DFT results

Formula  Symmetry  Functional  Remark  net spin moment [Bohr magnetons per atom]
Ag3Fe5O9  No. 8  r2SCAN meta-GGA  -  0.29
K3AlO3  No. 12  r2SCAN meta-GGA  -  0.00
Ho4Ni2InGe4  No. 12  DFT (PBE)  4f moments left out  0.00
NdBeSi  No. 194  DFT (PBE)  4f moments left out  0.00
TiTaCS2  P3m1  r²SCAN+rVV10  -  0.00
KCrCl3  Pbam  r²SCAN+U  -  0.80
LiTl2F3  No. 63  HSEsol  -  0.00
CsLuInF7  No. 38  HSE06 hybrid DFT  -  0.00
CsSr2Br4Cl  No. 140  r²SCAN+rVV10  -  0.00
Eu3NbO6  P21/c  r2SCAN meta-GGA  -  2.00
Ba2Cu3P4  Ibam  r2SCAN meta-GGA  -  0.00
Fe3O5  No. 2  r²SCAN+U  -  0.50